Computed values

AlPt2Rh8 (space group No. 12) by r2SCAN => reflectance at a wavelength of 450 nm 73 %, reflectance at a wavelength of 550 nm 78 %, reflectance at a wavelength of 633 nm 80 %, reflectance at a wavelength of 650 nm 80 %
Sc4YAs5 (space group No. 71) by r2SCAN => reflectance at a wavelength of 450 nm 40 %, reflectance at a wavelength of 550 nm 41 %, reflectance at a wavelength of 633 nm 42 %, reflectance at a wavelength of 650 nm 42 %
AlNbHf10Sb4 (space group No. 97) by r2SCAN => reflectance at a wavelength of 450 nm 48 %, reflectance at a wavelength of 550 nm 50 %, reflectance at a wavelength of 633 nm 53 %, reflectance at a wavelength of 650 nm 54 %
SnAuCu2Se4 (space group No. 121) by r2SCAN => reflectance at a wavelength of 450 nm 24 %, reflectance at a wavelength of 550 nm 22 %, reflectance at a wavelength of 633 nm 24 %, reflectance at a wavelength of 650 nm 26 %